PBEsol on r2SCAN geometries gives Be_Ta in a-Ta50N32O18 (avg. over sites) (remark: not checked against measurements; a learned potential made the glass; only 1 site gave a value; sites were chosen for an easy hop of the host's atom) an impurity–vacancy binding energy with a neighboring V_Ta (positive values mean attraction) of 0.46 eV and a ΔQ relative to Ta self-diffusion (ΔEm − Eb, vacancy mechanism, Eb > 0 for attraction) of -1.62 eV.